r2SCAN+D3 run on wurtzite CdSe (P63mc) (remark: without LO-TO splitting) finished: highest zone-center phonon frequency = 189 cm⁻¹
PBE+D3 run on chalcopyrite CuFeS2 (remark: D3 may have made this false; without LO-TO splitting) finished: highest zone-center phonon frequency = 385 cm⁻¹